Computed values

| compound | system | method | remark | 0 K thermochemical threshold energy [eV] |
|---|---|---|---|---|
| gas-phase dissociative ionization e⁻ + AlBr3(PMe3) → AlBr2(PMe3) + Br⁺ + 2 e⁻ | - | CCSD(T)//ωB97X-D3(BJ) | not checked against measurements | 16.20 |
| gas-phase dissociative electron attachment e⁻ + GaMe3(thf) → GaMe2(thf) + CH3⁻ | thf: tetrahydrofuran | ωB97M-V//ωB97X-D3(BJ) | not checked against measurements | 3.35 |
| gas-phase DEA channel yielding tBu⁻ and SbCl₂ from Sb(tBu)Cl₂ | - | CCSD(T)//ωB97X-D3(BJ) | not checked against measurements | 2.33 |
| the gas-phase dissociative electron attachment e⁻ + HNsBu2 → CH3CHNHCH(CH3)CH2CH3⁻ + C2H5 | parent molecule: di-sec-butylamine | CCSD(T)//ωB97X-D3(BJ) | not checked against measurements | 3.67 |
| gas-phase ion-pair formation e⁻ + NbCl5(NHMe2) → NbCl5⁻ + HNMe2⁺ + e⁻ | - | ωB97M-V//ωB97X-D3(BJ) | not checked against measurements | 6.00 |
| the gas-phase dissociative ionization e⁻ + SiF2(OtBu) → SiF2 + OtBu⁺ (rearranged) + 2 e⁻ | - | CCSD(T)//ωB97X-D3(BJ) | not checked against measurements | 8.91 |
| the gas-phase dissociative electron attachment e⁻ + Sb(NCO)3 → Sb(NCO)2 + NCO⁻ | - | ωB97M-V//ωB97X-D3(BJ) | not checked against measurements | -0.13 |
| process TaF₄(NH₂)(g) + e⁻ → TaF₃(NH₂)(g) + F⁺(g) + 2e⁻ | - | CCSD(T)//ωB97X-D3(BJ) | not checked against measurements | 23.61 |
| the gas-phase dissociative electron attachment e⁻ + Pd(OH)(dmap) → Pd(OH)⁻ + dmap | dmap: 1-dimethylamino-2-propoxo | PBE0-D3(BJ)//ωB97X-D3(BJ) | not checked against measurements | 1.70 |
| gas-phase ion-pair formation e⁻ + Zr(OMe)3(OSiMe3) → Zr(OMe)3⁺ + OSiMe3⁻ + e⁻ | - | PBE0-D3(BJ)//ωB97X-D3(BJ) | not checked against measurements | 8.65 |
| gas-phase dissociative electron attachment e⁻ + GaCl2(iPr-amd) → GaCl2⁻ + iPr-amd | iPr-amd: N,N'-diisopropylacetamidinato | B2GP-PLYP-D3(BJ)//ωB97X-D3(BJ) | not checked against measurements | 1.49 |
| the gas-phase dissociative ionization e⁻ + Zr(SiH3)(NMe2)3 → Zr(SiH3)(NMe2)2⁺ + NMe2 + 2 e⁻ | - | B2GP-PLYP-D3(BJ)//ωB97X-D3(BJ) | not checked against measurements | 9.85 |
| gas-phase dissociative ionization NbCl₅(py) + e⁻ → NbCl₅ + C5H5N⁺ + 2 e⁻ | py: pyridine | ωB97M-V//ωB97X-D3(BJ) | not checked against measurements | 10.27 |
| gas-phase ion-pair formation e⁻ + Al(EtCp)Me2 → Al(EtCp)Me⁺ + CH3⁻ + e⁻ | - | CCSD(T)//ωB97X-D3(BJ) | not checked against measurements | 8.17 |
| the gas-phase dissociative electron attachment e⁻ + SbCl2(NEtMe) → SbCl2⁻ + NEtMe | - | CCSD(T)//ωB97X-D3(BJ) | not checked against measurements; a ground state's spin is unsure | 0.58 |
| gas-phase ion-pair formation e⁻ + BPhCl2 → BPhCl⁺ + Cl⁻ + e⁻ | - | ωB97M-V//ωB97X-D3(BJ) | not checked against measurements | 7.95 |
| gas-phase dissociative ionization e⁻ + HfH(NMe2) → HfH + NMe2⁺ (rearranged) + 2 e⁻ | - | CCSD(T)//ωB97X-D3(BJ) | not checked against measurements; the spin-orbit correction may lower a closed shell slightly too much | 9.90 |
| formation of the NH₃⁺/TiF₄⁻ ion pair in electron collisions with free TiF₄(NH₃) molecules | - | CCSD(T)//ωB97X-D3(BJ) | not checked against measurements | 9.29 |
| gas-phase dissociative ionization e⁻ + Sn(allyl)Cl3 → Sn(allyl)Cl2⁺ (rearranged) + Cl + 2 e⁻ | - | CCSD(T)//ωB97X-D3(BJ) | not checked against measurements | 10.86 |
| gas-phase dissociative electron attachment e⁻ + NbF5(NMe3) → NbF4(NMe3)⁻ + F | - | r2SCAN-D4//ωB97X-D3(BJ) | not checked against measurements | 5.17 |
| the gas-phase dissociative electron attachment e⁻ + TiCl4(OH2) → TiCl3(OH2)⁻ + Cl | - | CCSD(T)//ωB97X-D3(BJ) | not checked against measurements; a large triples correction | 1.74 |
| the gas-phase dissociative ionization e⁻ + TaCl2Br3 → TaCl2Br2⁺ + Br + 2 e⁻ | - | CCSD(T)//ωB97X-D3(BJ) | not checked against measurements | 9.85 |
| the gas-phase ion-pair formation e⁻ + W(CO)4(NMe3) → W(CO)4⁻ + NMe3⁺ + e⁻ | - | B2GP-PLYP-D3(BJ)//ωB97X-D3(BJ) | not checked against measurements | 7.68 |
| gas-phase dissociative electron attachment e⁻ + Ni(OH)(hfac) → Ni(OH)⁻ + hfac | hfac: hexafluoroacetylacetonato | PBE0-D3(BJ)//ωB97X-D3(BJ) | not checked against measurements; a ground state's spin is unsure | 3.31 |
| the gas-phase dissociative ionization e⁻ + Ni(EtCp)H → Ni(EtCp)⁺ + H + 2 e⁻ | - | CCSD(T)//ωB97X-D3(BJ) | not checked against measurements; a ground state's spin is unsure | 9.52 |
| the gas-phase ion-pair formation e⁻ + InCl2(iPr-amd) → InCl(iPr-amd)⁺ + Cl⁻ + e⁻ | iPr-amd: N,N'-diisopropylacetamidinato | B2GP-PLYP-D3(BJ)//ωB97X-D3(BJ) | not checked against measurements | 6.73 |
| gas-phase dissociative attachment (e + W(CO)₃(NH₃) → CO + W(CO)₂(NH₃)⁻) | - | CCSD(T)//ωB97X-D3(BJ) | not checked against measurements | 1.88 |
| gas-phase ion-pair formation e⁻ + MoCl2(NCMe)2 → MoCl(NCMe)2⁺ (rearranged) + Cl⁻ + e⁻ | NCMe: acetonitrile | ωB97M-V//ωB97X-D3(BJ) | not checked against measurements | 6.07 |
| the gas-phase dissociative electron attachment e⁻ + Hf(SiH3)(NMe2)3 → Hf(NMe2)3⁻ + SiH3 | - | ωB97M-V//ωB97X-D3(BJ) | not checked against measurements | 3.09 |
| the gas-phase dissociative ionization e⁻ + BCl2(hmds) → BCl2 + hmds⁺ (rearranged) + 2 e⁻ | hmds: bis(trimethylsilyl)amido | PBE0-D3(BJ)//ωB97X-D3(BJ) | not checked against measurements | 11.08 |
| the gas-phase ion-pair formation e⁻ + SeH(OSiMe3) → SeH⁻ + OSiMe3⁺ (rearranged) + e⁻ | - | CCSD(T)//ωB97X-D3(BJ) | not checked against measurements | 6.62 |
| gas-phase dissociative electron attachment e⁻ + SbCl2(OiPr) → SbCl2⁻ + OiPr | - | ωB97M-V//ωB97X-D3(BJ) | not checked against measurements; a ground state's spin is unsure | 1.28 |